Computed values

When LiCuAg3Zn4 in Imm2 (+1.5% biaxial strain in the (010) plane, other dimensions held) is calculated with GAM, the mean density of states in a window of roughly ±0.2 eV centred on EF is 0.281 states/eV per atom, the strain energy is 3.133 meV atom⁻¹ and the direction-averaged in-plane stress σip (positive for tension) is 2.308 GPa.
When ZrCo5NiGe6 in Cmm2 is calculated with MACE-MPA-0 (machine-learned potential) (remark: without LO-TO splitting), the highest Γ-point phonon frequency is 318 cm^-1.